Crystal & Space group & Theory & E$_{form}$ [eV/atom] \\
\hline
trigonal K$_2$Pt$_2$Ge & P$\bar{3}$m1, trigonal & optB86b-vdW & -0.26 \\
hexagonal ZrTi$_2$ & P6/mmm, hexagonal & r²SCAN & 0.03 \\